First-principles data

| Crystal | Symmetry | Theory | Remark | Formation energy per atom [eV atom⁻¹] |
|---|---|---|---|---|
| In7Sb2 | P-31m | PET-OMat-S (machine-learned potential) | - | 0.03 |
| GaNiPdTi | F-43m | r²SCAN+rVV10 | - | -0.58 |
| ordered RbMg$_{0.5}$Cd$_{0.5}$As | P-4m2 | DFT-LDA | doubtful: it includes the strain energy of another functional's geometry | -0.57 |
| Cs2AuCl | R3m | WC | - | -1.06 |
| ReSSe | F-43m | r2SCAN meta-GGA | - | -0.58 |
| AlAg$_{2}$Sr | R3m | vdW-DF-cx | - | -0.20 |
| ordered In$_{0.25}$Ga$_{0.25}$Al$_{0.5}$P$_{0.5}$Sb$_{0.5}$ | Pm | r2SCAN meta-GGA | - | -0.37 |
| Ti6PtTe2 | P-62m | DFT (PBEsol) | - | -0.60 |
| Y2SbTe | R-3m | optB88-vdW | - | -1.36 |
| ZnCu$_{2}$GeSeS$_{3}$ | Cm | r2SCAN meta-GGA | - | -0.54 |
| HgCa$_{2}$NSb | P4/mmm | r2SCAN meta-GGA | - | -0.72 |
| In$_{6}$P$_{3}$As$_{2}$Sb | P-4m2 | PET-MAD-S 1.6 (machine-learned potential) | - | -0.33 |
| ordered Sn$_{0.125}$Ge$_{0.75}$Si$_{0.125}$ | P3m1 | HSE06 hybrid DFT | - | 0.07 |
| ordered YInSe$_{0.5}$S$_{2.5}$ | P1 | DFT (PBEsol) | - | -1.29 |
| ordered In$_{0.5}$Al$_{2.5}$N$_{2}$As | R3 | r2SCAN meta-GGA | - | -0.82 |
| GaSr$_{2}$Ge | Amm2 | DFT (PBEsol) | - | -0.57 |
| GaVO$_{4}$ (gallium vanadate) | C2/m | HSE06 hybrid DFT | - | -2.17 |
| GaNiTa | F-43m | HSE06 hybrid DFT | - | -0.39 |
| AlGa$_{3}$P$_{3}$N | Pm | MACE-MPA-0 (machine-learned potential) | - | -0.43 |
| Sn$_{2}$RbCsO$_{3}$ | R-3m | DFT-LDA | doubtful: it includes the strain energy of another functional's geometry | -1.68 |
| Mg$_{6}$Se$_{4}$TeS | Cm | HSE06 hybrid DFT | doubtful: it includes the strain energy of another functional's geometry | -1.36 |
| Ga$_{3}$ScN$_{3}$As | P3m1 | DFT (PBEsol) | - | -0.57 |
| CdPt$_{5}$ | P4/mmm | OFR2 | - | -0.10 |
| ScGd$_{3}$S | Pm-3m | DFT (PBEsol) | - | -0.65 |